DD-PBE0 on HSE06 geometries run on monoclinic HfO2 (P21/c), C on O's site next to Ta on Hf's site, charge -2, spin 1/2, on the O site with 4 Hf at a mean 2.20 Å, about C1 symmetry, nucleus: O with 3 Hf at 2.13 to 2.24 Å and 1 Ta at 2.20 Å, 2.2 Å from the atom with the most spin finished: ¹⁷O Fermi contact term = -0.23 MHz, ¹⁷O dipolar hyperfine coupling T (A∥ = a_iso + 2T) = -4.89 MHz, nuclear quadrupole coupling constant of ¹⁷O = -1.06 MHz, Voronoi atomic spin population ρ = 0.048 electrons